DFT results

According to r2SCAN + spin-orbit coupling, Ba₂FeO₆Sb (space group No. 225) has a MAE density of -0.16 MJ/m³ and an E_MAE of -0.13 meV per magnetic atom. According to r²SCAN, Au₇Ba₂Ga₂ (space group No. 12) has an atomic volume of 24.6 Å³ per atom.